Calculated properties

* trigonal Mg2SiO4 [#164], silver replacing silicon, 1 in every 4 substituted: PBEsol+SOC net spin moment of the cell 0.998 μB, largest spin moment on one atom 0.542 μB, largest orbital moment on one atom, in size 0.021 μB
* cubic francium scandium thallium bromide (Fr2ScTlBr6) [#225], neutral thallium self-interstitial, simulation box of 30 atoms: r²SCAN+D3(BJ)-ATM net spin moment of the cell 1 μB, largest spin moment on one atom 0.262 μB
* CrGa2AlO6 [R3], neutral Ga vacancy (site 1 of 2), 40-atom cell: r²SCAN+rVV10 net spin moment of the cell 9 μB, largest spin moment on one atom 2.553 μB
* hexagonal potassium copper sulfide (KCuS) [#194], neutral copper antisite on the sulfur site, simulation box of 24 atoms: LDA (remark: doubtful) net spin moment of the cell 0.000 μB, largest spin moment on one atom 0.000 μB
* tetragonal Sr2OPo [#129], neutral oxygen vacancy, simulation box of 32 atoms: r2SCAN (remark: doubtful) net spin moment of the cell 0.127 μB, largest spin moment on one atom 0.015 μB
* tetragonal Cs2PbCl2At2 [#139], neutral hydrogen at an interstitial site, simulation box of 35 atoms: HSE06 net spin moment of the cell 1 μB
* monoclinic lanthanum niobium oxide (LaNbO4) [#13], neutral niobium vacancy, simulation box of 24 atoms: PBEsol+SOC net spin moment of the cell 4.985 μB, largest spin moment on one atom 0.710 μB, largest orbital moment on one atom, in size 0.003 μB
* monoclinic MgWO4, rhodium replacing magnesium, 1 in every 4 substituted: PBEsol (remark: doubtful: the moment doesn't fit the electron count, so bands are partly filled on this k-mesh) net spin moment of the cell 0.692 μB, largest spin moment on one atom 0.285 μB
* In4Ga3PAs6 [P1], neutral As interstitial, 28-atom cell: r2SCAN (remark: doubtful) net spin moment of the cell 0.333 μB, largest spin moment on one atom 0.080 μB
* Ta2RuNiSi2 [R3m], neutral Ta vacancy (next to 1 Ni and 3 Ru), 24-atom cell: PBEsol (remark: doubtful: the moment doesn't fit the electron count, so bands are partly filled on this k-mesh) net spin moment of the cell 0.765 μB, largest spin moment on one atom 0.117 μB
* pyrite-type SiN2, ruthenium replacing silicon, 6.25% Ru-doped: AM05 net spin moment of the cell 1.979 μB, largest spin moment on one atom 1.319 μB
* triclinic Ga5Al2N5P2 [#1], neutral aluminum vacancy (4-fold site), simulation box of 28 atoms: HSEsol (remark: doubtful) net spin moment of the cell 0.333 μB, largest spin moment on one atom 0.113 μB